Simulation summary

- alpha-dibismuth trimolybdenum dodecaoxide, C_O, atomic position 4e: 0.38, 0.21, 0.43: r2SCAN with HSE06 band edges ZPL position for hole capture by a center of charge -2 2.33 eV, Franck–Condon relaxation energy on hole trapping by the -2 charge state 0.83 eV, ⟨ħω⟩ (h⁺ capture, initial q = -2) 58 meV, HR factor S, lower limit (h⁺ capture, charge state -2) 14.3, classical nonradiative hole-trapping barrier (defect charge -2 before capture) 0.69 eV, PL peak position for radiative hole capture by the -2 charge state 1.51 eV
- Zr3GeO8 [I-42m], Cl_O, site multiplicity 8, Wyckoff letter i, coordinates 0.21, 0.21, 0.41: r2SCAN with HSE06 band edges (remark: further charges may be stable) ZPL position for hole capture by a center of charge 0 4.95 eV, Franck–Condon relaxation energy on hole trapping by the 0 charge state 0.72 eV, ⟨ħω⟩ (h⁺ capture, initial q = 0) 72 meV, HR factor S, lower limit (h⁺ capture, charge state 0) 10.1, classical nonradiative hole-trapping barrier (defect charge 0 before capture) 6.15 eV, PL peak position for radiative hole capture by the 0 charge state 4.22 eV
- orthorhombic AIS, S_i: r2SCAN with HSE06 band edges zero-phonon line for electron capture in charge state +1 1.15 eV, Franck–Condon shift for electron capture at charge +1 0.38 eV, free-to-bound emission peak (radiative electron capture, initial q = +1) 0.78 eV, emission linewidth at room temperature for electron capture by the +1 charge state 0.34 eV
- SrZnSn(PO4)2 [P-1], La on Sr's site: r2SCAN with HSE06 band edges ZPL position for hole capture by a center of charge 0 2.81 eV, Franck–Condon relaxation energy on hole trapping by the 0 charge state 1.47 eV, ⟨ħω⟩ (h⁺ capture, initial q = 0) 43 meV, HR factor S, lower limit (h⁺ capture, charge state 0) 34.5, classical nonradiative hole-trapping barrier (defect charge 0 before capture) 0.31 eV, PL peak position for radiative hole capture by the 0 charge state 1.34 eV